Calculated properties

- bare tungsten(110), reaction HfCp2Me2 → Hf(C5H5)2Me* + Me* (HfCp2Me2 = bis(cyclopentadienyl)dimethylhafnium) at a full inhibitor layer of (dimethylamino)trimethylsilane (bound by SiMe3(NMe2) → SiC5H14N* + ½ H2; 2.0 per nm²), 1.48 nm² cell, gas at 10 Pa: transition-state theory on r2SCAN+rVV10 (remark: not checked against measurements; the inhibitors move aside, over an unknown barrier; with estimated vibrations) Arrhenius activation energy of the reaction from the adsorbed state (250 °C) 1.74 eV, log10 of the prefactor of the reaction from the adsorbed state in s⁻¹ (250 °C) 10.0, log10 of the rate constant of the reaction from the adsorbed state in s⁻¹ (250 °C) -6.8, log10 of the forward rate per site in s⁻¹, ignoring the reverse reaction (250 °C) -15.3
- Ru(0001) surface covered by a quarter monolayer of oxygen on hcp sites in a (2×2) pattern, reaction Hf(NEtMe)4 → C12H31HfN4* + H* (by C-H scission, on the surface's metal atoms; Hf(NEtMe)4 = tetrakis(ethylmethylamido)hafnium), 1.01 nm² cell, gas at 10 Pa: transition-state theory on optB88-vdW//r2SCAN+rVV10 (remark: r2SCAN+rVV10 missed its lab check on sticking probabilities; crowded by its periodic images; with estimated vibrations) Arrhenius activation energy of the reaction from the adsorbed state (250 °C) 0.26 eV, log10 of the rate constant of the reaction from the adsorbed state in s⁻¹ (250 °C) 11.7, log10 of the reverse rate constant in s⁻¹ (250 °C) 12.7, log10 of the reaction probability per collision (250 °C) 0.0